Calculated properties

| Compound | Case | Method | Remark | Nearest-neighbour Ar–Se distance, charge state +2 [Å] |
|---|---|---|---|---|
| antimonselite (Sb2Se3) | interstitial argon atom (Ar_{i}) | r²SCAN+rVV10 | the guest may have taken a host atom's site | 3.21 |